Calculated properties

H2 adsorbed on a full inhibitor layer of hexafluoroacetylacetone (enol) (bound by Hhfac → C5HO2F6* + ½ H2; 2.8 per nm²) on clean TiN(100) surface (in-plane cell area 1.78 nm², pressure of the gas 10 Pa) was studied in transition-state theory on optB88-vdW//r²SCAN+rVV10 (remark: r2SCAN+rVV10 missed its lab check on layers' densities and losses), where its log10 of the equilibrium site occupancy (fraction of sites) by the intact molecule at 250 °C, neglecting reactions equals -8.5.
Within transition-state theory on HSE06-D3(BJ)//r²SCAN+rVV10, the reaction Mo(CO)6 → Mo(CO)5* + CO on α-cristobalite SiO2(101) with 4.9 OCH3 per nm² (1.63 nm² cell, gas at 10 Pa) (remark: r2SCAN+rVV10 missed its lab check on sticking probabilities; a lower, reacted state exists) is found to have an Arrhenius activation energy of the reaction from the adsorbed state at 250 °C of 1.42 eV, a lg(k/s⁻¹) for the reaction starting from the adsorbed state, 250 °C of -0.9, a log10 of the backward rate constant (s⁻¹) at 250 °C of 9.3 and a log10 of the reaction probability per surface collision at 250 °C of -13.7.
Within RPBE//r²SCAN+rVV10, dichlorobis(cyclopentadienyl)hafnium adsorbed on bare c-TaN(100) (distorted) (1.54 nm² supercell) (remark: not checked against measurements; a structure isn't fully relaxed; its electronic state is in doubt; the ideal slab's distortion is peculiar to this cell) is found to have an energy of molecular adsorption, with negative values meaning bound of -0.07 eV.
Within transition-state theory on HSE06-D3(BJ)//r²SCAN+rVV10, the reaction [C6H6N]* + Ru(tmm)(CO)3 → [C6H6N]Ru(tmm)(CO)2* + CO (Ru(tmm)(CO)3 = tricarbonyl(trimethylenemethane)ruthenium) at a full inhibitor layer of aniline (bound by aniline → C6H6N* + H*; 1.7 per nm²) on bare a-HfO2 (in-plane cell area 1.19 nm², pressure of the gas 10 Pa) (remark: not checked against measurements; an unconfirmed saddle; one patch of a glass that a learned potential made; with estimated vibrations) is found to have a lg(k/s⁻¹) for the reaction starting from the adsorbed state, 250 °C of -9.0.
HfI4 adsorbed on a full inhibitor layer of bis(dimethylamino)dimethylsilane (bound by SiMe2(NMe2)2 → SiC6H17N2* + ½ H2; 1.9 per nm²), less one molecule per cell, on clean Ru(0001) (1.57 nm² supercell) was studied in transition-state theory on r²SCAN+rVV10 (remark: not checked against measurements; with estimated vibrations), where its Arrhenius E_des for intact molecular desorption at 250 °C equals 4.36 eV, its log10(ν_des / s⁻¹) for desorption of the intact molecule at 250 °C equals 18.5, its decadic logarithm of the molecular desorption rate constant in s⁻¹ at 150 °C equals -33.5, its decadic logarithm of the molecular desorption rate constant in s⁻¹ at 250 °C equals -23.5 and its decadic logarithm of the molecular desorption rate constant in s⁻¹ at 350 °C equals -16.8.
The reaction MoO2Cl2 → MoO2Cl* + Cl* on hydroxylated hexagonal La2O3(0001) (10.0 OH/nm²) (1.20 nm² supercell) was studied in r²SCAN+rVV10 (remark: an unconfirmed saddle; other bonds change too; the slab has a lower form; the surface has many forms, and lower ones may exist), where its Bader charge of the reacting La atom at the transition state equals 2.11 e, its Bader charge of the reacting O atom at the transition state equals -1.20 e, its Bader charge of the reacting Mo atom at the transition state equals 2.65 e and its Bader charge of the reacting Cl atom at the transition state equals -0.77 e.
The reaction Ru(EtCp)2 → C14H17Ru* + H* (by C-H scission; Ru(EtCp)2 = bis(ethylcyclopentadienyl)ruthenium) at a full inhibitor layer of butanethiol (bound by BuSH + OH* → C4H9S* + H2O; 4.1 per nm²) on amorphous MoO3 with 4.1 OH per nm² (a model of molybdenum's native oxide) (1.46 nm² cell) was studied in HSE06-D3(BJ)//r²SCAN+rVV10 (remark: not checked against measurements; a surface atom is drawn up, over an unknown barrier; one patch of a glass that a learned potential made), where its reaction energy with the products still adsorbed, referenced to the separated reactants equals 0.44 eV.
The reaction TiI4 → TiI3* + I* on bare Cu(111) (0.88 nm² cell) was studied in rev-vdW-DF2//r²SCAN+rVV10 (remark: not checked against measurements), where its reaction energy with the products still adsorbed, referenced to the separated reactants equals -2.32 eV.
WOCl4 adsorbed on a full inhibitor layer of aniline (bound by aniline + OH* → C6H6N* + H2O; 4.5 per nm²), less one molecule per cell, on amorphous Al2O3 with 7.2 OH/nm² (1.11 nm² supercell) was studied in transition-state theory on HSE06-D3(BJ)//r²SCAN+rVV10 (remark: not checked against measurements; its electronic state is in doubt; one patch of a glass that a learned potential made; the slab has a lower form; with estimated vibrations), where its Arrhenius E_des for intact molecular desorption at 400 °C equals 0.69 eV, its decadic logarithm of the molecular desorption rate constant in s⁻¹ at 250 °C equals 10.9 and its decadic logarithm of the molecular desorption rate constant in s⁻¹ at 400 °C equals 12.4.
Within transition-state theory on rev-vdW-DF2//r²SCAN+rVV10, the reaction W-[C4H11Si]* + MoCl5 → W-MoCl4* + [C4H11Si]Cl at a full inhibitor layer of butylsilane (bound by SiH3(nBu) → SiC4H11* + ½ H2; 4.7 per nm²) on clean W(110) (in-plane cell area 1.48 nm², pressure of the gas 10 Pa) (remark: not checked against measurements; from a constrained structure, not a true saddle; the top is only an upper limit; the top may be a constrained point on the way into the layer; with estimated vibrations) is found to have a log10 of the reaction probability per surface collision at 400 °C of -6.3.
Bis(1-dimethylamino-2-propoxo)nickel adsorbed on amorphous Si3N4 with 4.3 NH2 and 4.3 NH per 100 Å² of surface (2.33 nm² supercell) was studied in r²SCAN+rVV10 (remark: not checked against measurements; a lower, reacted state exists; one patch of a glass that a learned potential made; the slab has a lower form), where its energy of molecular adsorption, with negative values meaning bound equals -1.20 eV.
The reaction Ge-H* + MoCl5 → Ge-MoCl4* + HCl on H-terminated Si0.5Ge0.5(100)-(2×1) (one H per dimer atom) (in-plane cell area 1.22 nm², pressure of the gas 10 Pa) was studied in transition-state theory on HSE06-D3(BJ)//r²SCAN+rVV10 (remark: r2SCAN+rVV10 missed its lab check on sticking probabilities; one random arrangement of the alloy), where its common logarithm of the net per-site reaction rate in s⁻¹ at 150 °C, competition from other reactions ignored equals 4.2, its common logarithm of the net per-site reaction rate in s⁻¹ at 250 °C, competition from other reactions ignored equals 4.1, its common logarithm of the net per-site reaction rate in s⁻¹ at 350 °C, competition from other reactions ignored equals 3.9 and its common logarithm of the net per-site reaction rate in s⁻¹ at 450 °C, competition from other reactions ignored equals 3.5.